Q: What does r2SCAN give for Sr<sub>4</sub>IrO<sub>6</sub> (strontium iridium oxide) (R-3c)?
A: The largest spin moment on one atom is 0.516 μB.

Q: What does r2SCAN give for substitutional Ga on the Nb site in cubic double perovskite Sr<sub>2</sub>AlNbO<sub>6</sub> (substituted fraction x = 1/4)?
A: The largest spin moment on one atom is 0.194 μB.